Simulation summary

With MACE-MPA-0 (machine-learned potential), we obtain for MnCuSr<sub>2</sub>O<sub>3</sub>Se in #129 a C<sub>44</sub> of 12.81 GPa, a ν (Hill average) of 0.320, a longitudinal wave velocity of the polycrystalline aggregate of 4.273 km/s, an aggregate shear-wave velocity V<sub>S</sub> of 2.200 km/s and an elastic Debye temperature θ<sub>D</sub> of 290.0 K.

Calculations on SnMgCl<sub>6</sub> in #149 with MACE-MPA-0 (machine-learned potential) yield a C<sub>44</sub> of 15.29 GPa, a ν (Hill average) of 0.265, a longitudinal wave velocity of the polycrystalline aggregate of 4.037 km/s, an aggregate shear-wave velocity V<sub>S</sub> of 2.281 km/s and an elastic Debye temperature θ<sub>D</sub> of 260.8 K.